| formula | system | method | remark | result |
|---|---|---|---|---|
| substitutional B on the Nb site in amorphous NbN | site-averaged | PBEsol on r2SCAN geometries | not checked against measurements; a learned potential made the glass; some hops differ from the host atom's; only 2 sites gave a value; sites were chosen for an easy hop of the host's atom | binding energy of the solute–V_Nb pair at neighbouring sites (positive = bound) 0.11 eV; vacancy-hop activation energy relative to Nb self-diffusion (migration barrier difference minus binding energy) -1.04 eV |
| Hf on Nb's site in amorphous NbN | mean over sites | RPBE on r2SCAN geometries | not checked against measurements; a learned potential made the glass; sites were chosen for an easy hop of the host's atom | binding energy of the solute–V_Nb pair at neighbouring sites (positive = bound) 0.04 eV; ΔE‡ for the hop into a neighboring Nb vacancy 1.15 eV; vacancy-hop activation energy relative to Nb self-diffusion (migration barrier difference minus binding energy) -0.33 eV |
| substitutional Si on the Nb site in amorphous NbN | site-averaged | PBEsol on r2SCAN geometries | not checked against measurements; a learned potential made the glass; only 2 sites gave a value; sites were chosen for an easy hop of the host's atom | binding energy of the solute–V_Nb pair at neighbouring sites (positive = bound) 0.11 eV; vacancy-hop activation energy relative to Nb self-diffusion (migration barrier difference minus binding energy) -0.31 eV |